Simulation summary

compound & space group & case & functional & remark & result & measured \\
\hline
hexagonal SnHf₄C₂Se & P-6m2 & Br-for-Se substitution (Br_Se), 1 in every 4 substituted & GGA-PBEsol & - & density of states within about 0.4 eV of the Fermi level 0.298 states/eV per atom & - \\
trigonal PtTaSe₂Te₂ & P-3m1 & neutral Se-on-Pt antisite defect (Se_Pt), supercell size: 24 atoms & HSE12s & - & density of states within about 0.4 eV of the Fermi level 0.296 states/eV per atom & - \\
cubic AlCa₃O & Pm-3m & Na-for-Ca substitution (Na_Ca), 1 in every 24 substituted & HSE03+SOC & - & density of states within about 0.4 eV of the Fermi level 0.452 states/eV per atom & - \\
rhombohedral Sn₂AgSb & R-3m & Bi-for-Sn substitution (Bi_Sn), 1 in every 14 substituted & r²SCAN+SOC & - & density of states within about 0.4 eV of the Fermi level 0.421 states/eV per atom & - \\
monoclinic WNbSe₂Te₂ & Cm & - & OFR2 & - & density of states within about 0.4 eV of the Fermi level 0.605 states/eV per atom & - \\
cubic Zr₃YN₄ & Pm-3m & Hf-for-Zr substitution (Hf_Zr), 1 in every 12 substituted & HSE & - & density of states within about 0.4 eV of the Fermi level 0.236 states/eV per atom & - \\
cubic Cu₃BaS₃ & Pm-3n & neutral Cu-on-S antisite defect (Cu_S), supercell size: 28 atoms & GGA-PBEsol & - & density of states within about 0.4 eV of the Fermi level 0.303 states/eV per atom & - \\
cubic Co₅Nb & F-43m & Ta-for-Nb substitution (Ta_Nb), 1 in every 4 substituted & HSE & doubtful: the cells may be in different spin or electronic states, so their differences needn't come from the stated change & density of states within about 0.4 eV of the Fermi level 0.356 states/eV per atom; spin polarisation near the Fermi level -5.85 %; net spin moment of the cell 32.65 μB; largest spin moment on one atom 2.021 μB & - \\
tetragonal In₂CuPd₉ & P4/mmm & neutral Cu-on-In antisite defect (Cu_In), supercell size: 24 atoms & optB88-vdW & - & density of states within about 0.4 eV of the Fermi level 0.896 states/eV per atom & - \\
monoclinic In₂Zn₃Ba₂ & C2/m & Al-for-Zn substitution (Al_Zn) (4-fold site), 1 in every 12 substituted & GGA-PBEsol & - & density of states within about 0.4 eV of the Fermi level 0.722 states/eV per atom & - \\
orthorhombic plutonium monosilicide & Pnma & Ge-for-Si substitution (Ge_Si), dopant: Ge, 25% & DFT-LDA & - & density of states within about 0.4 eV of the Fermi level 2.928 states/eV per atom; spin polarisation near the Fermi level 80.45 %; net spin moment of the cell 22.7 μB; largest spin moment on one atom 4.924 μB & - \\
trigonal Al₃Co₅ZnSi₆ & P31m & far configuration & DFT-LDA & - & density of states within about 0.4 eV of the Fermi level 0.234 states/eV per atom & - \\
rhombohedral Al₃NiPt₂ & R3m & - & LAK & - & density of states within about 0.4 eV of the Fermi level 0.470 states/eV per atom & - \\
tetragonal Pt₃Fe & P4/mmm & - & HSE & - & density of states within about 0.4 eV of the Fermi level 0.472 states/eV per atom; largest spin moment on one atom 3.898 μB & Pt3Fe (Cu3Au type, Pm-3m): ordered moment 3.3 μB (for Fe, atomically ordered, neutron diffraction) \\
Pt3Cu2Al10 & I4/mmm & neutral H interstitial, 30-atom cell & r²SCAN & - & density of states within about 0.4 eV of the Fermi level 0.324 states/eV per atom & - \\
V3Si & C2 & Zn substituting for Si, 1 in 8 & HSEsol & doubtful: the cells may differ in a second way, such as a distortion that only some of them made, so their differences needn't come from the stated change & density of states within about 0.4 eV of the Fermi level 0.490 states/eV per atom & - \\